Calculated properties

At the r²SCAN level, interstitial Au in 3C-SiC (F-43m) (remark: the guest may have taken a host atom's site; this charge state isn't settled) shows a minimum Au–C interatomic distance in charge state +3 of 2.06 angstrom.